amorphous HfO2 with 6.7 OH/nm² after O-H* + Ru(dmpd)2 → O-Ru(dmpd)* + Hdmpd, H2 adsorbed, cell footprint 1.19 nm² by transition-state theory on rev-vdW-DF2//r²SCAN+rVV10 (remark: not checked against measurements; one patch of a glass that a learned potential made; the precursor's own reaction is doubtful) → 150 °C rate constant for desorption as the intact molecule, as log10(k/s⁻¹) 12.7